{"formula": "rock-salt LiF(100) on cubic BAs(110)", "xc": "r2SCAN+rVV10", "work of separation [J/m²]": 0.225, "shortest distance across [Å]": 2.99, "interface dipole [eV]": -0.308}
{"formula": "film of ZrN on Ge(110)", "xc": "r2SCAN", "interface energy [J/m²]": 1.38}
{"formula": "tetragonal MnAl(001) on cubic CaS(100), fit 2", "xc": "r2SCAN+rVV10", "remark": "this method failed a lab check: work of separation", "work of separation [J/m²]": 0.763}
{"formula": "Ta3Re3Co2B", "sg": "P-62m, No. 189", "case": "(10-10) slab", "xc": "r2SCAN", "work function [eV]": 4.41}
{"formula": "film of Pt2Ge on Si(100)", "xc": "r2SCAN with HSE06 band edges", "electron barrier [eV]": 0.673, "hole barrier [eV]": 0.446}
{"formula": "W9Re", "sg": "P-1, No. 2", "xc": "r2SCAN", "density [g/cm³]": 19.35, "energy above competing phases [meV/atom]": 14, "cohesive energy [eV/atom]": 7.91, "states at Fermi level [per eV per atom]": 0.53}
{"formula": "fcc Cu(111) on antifluorite K2Te(111)", "xc": "r2SCAN+rVV10", "shortest distance across [Å]": 2.66, "interface dipole [eV]": 3.48}
{"formula": "Pm-3m HfRu(110) on Fd-3m C(110), fit 3", "xc": "r2SCAN+rVV10", "shortest distance across [Å]": 2.08}
{"formula": "interface of InGaAs (56.25% In) with Al0.125Ga0.875As0.1875Sb0.8125 (substrate: InP(001))", "xc": "HSE06+SOC", "electron barrier from the first layer into the second [eV]": 0.816, "hole barrier from the first layer into the second [eV]": -0.613, "calculated first layer's gap [eV]": 0.601, "calculated second layer's gap [eV]": 0.803}
{"formula": "ilmenite-type CaSnO3(0001) with a hexagonal MoS2(0001) overlayer", "xc": "r2SCAN+rVV10 with HSE06 band edges", "valence offset (film less substrate) [eV]": 0.278, "conduction offset (film less substrate) [eV]": -3.08}
{"formula": "tetragonal HgCdTe2(100) [zincblende (110)] with a cubic ZnSe(110) overlayer", "xc": "r2SCAN+rVV10 with HSE06 band edges", "valence offset (film less substrate) [eV]": -0.779, "conduction offset (film less substrate) [eV]": 1.13}
{"formula": "rhombohedral Ca2Pt3O8(0001) with a trigonal MgO2H2(0001) overlayer", "xc": "r2SCAN+rVV10 with HSE06 band edges", "valence offset (film less substrate) [eV]": -1.93, "conduction offset (film less substrate) [eV]": 1.65}
{"formula": "hexagonal YCu5(0001) on tetragonal YPO4(110)", "xc": "r2SCAN+rVV10", "shortest distance across [Å]": 2.24, "interface dipole [eV]": 0.251}
{"formula": "Im-3m W(110) on Cmcm V2B3(010)", "xc": "r2SCAN+rVV10", "work of separation [J/m²]": 5.24, "shortest distance across [Å]": 2.49, "contact potential [eV]": 0.907}
{"formula": "cubic ZrN(100) on cubic ZnS(110)", "xc": "r2SCAN+rVV10", "remark": "this method failed a lab check: work of separation", "work of separation [J/m²]": 0.944}
{"formula": "hexagonal Pt2B(0001) on zinc-blende AlSb(111)B", "xc": "r2SCAN+rVV10", "shortest distance across [Å]": 2.40, "interface dipole [eV]": 0.422}
{"formula": "tetragonal Mo2B(001) on cubic CaS(100)", "xc": "r2SCAN+rVV10", "remark": "this method failed a lab check: work of separation", "work of separation [J/m²]": 1.45}
{"formula": "CaHf3N4", "sg": "R-3m", "xc": "r2SCAN", "bulk modulus [GPa]": 225}
{"formula": "film of Y3Si5 on AlSb(001)", "xc": "r2SCAN with HSE06 band edges", "remark": "this method failed a lab check: a barrier's change between two contacts on one III–V crystal; this method failed a lab check: a barrier's change between two nitrides or other such compounds on Si or Ge", "electron barrier [eV]": 0.698, "hole barrier [eV]": 0.873}
{"formula": "ZnIn2SnN4", "sg": "Pmn21", "case": "(110) surface", "xc": "r2SCAN", "surface energy [J/m²]": 1.37}
{"formula": "Im-3m Ta(110) on Pmc21 AlGaN2(100) [wurtzite (11-20)], fit 2", "xc": "r2SCAN+rVV10", "shortest distance across [Å]": 2.07, "interface dipole [eV]": 0.873}
{"formula": "Fm-3m LiF(100) on Immm K2PtS2(011)", "xc": "r2SCAN+rVV10", "work of separation [J/m²]": 0.341, "shortest distance across [Å]": 2.67, "interface dipole [eV]": 0.219}
{"formula": "cubic CuI(111)A on orthorhombic Ag2BaSnS4(100)", "xc": "r2SCAN+rVV10", "work of separation [J/m²]": 0.692, "shortest distance across [Å]": 2.19, "interface dipole [eV]": 0.707}
{"formula": "R-3m YOF(0001) on P63/mmc MoS2(0001)", "xc": "r2SCAN+rVV10", "work of separation [J/m²]": 0.274, "shortest distance across [Å]": 3.00, "interface dipole [eV]": -0.0207}